## ordered Mg0.4Zn0.6O (space group Imm2), -3% equibiaxial strain in (001)
DFT-r2SCAN results
longest distance from Mg to its first shell of neighbours: 1.955 Å
strain normal to the (001) plane: 4.311 %

## MgCd2SnO4 (space group Imm2), at p = 10 GPa
DFT-r2SCAN results
longest distance from Mg to its first shell of neighbours: 1.987 Å
change in volume: -22.82 %

## MgSn2O3 (space group C2/m), -1% biaxial strain in the (001) plane
HSE06+D3 results
longest distance from Mg to its first shell of neighbours: 2.004 Å
strain normal to the (001) plane: 0.122 %

## MgZr4N5 (space group Immm), -1.5% equibiaxial strain in (001)
DFT-r2SCAN results
longest distance from Mg to its first shell of neighbours: 2.262 Å
strain normal to the (001) plane: 0.937 %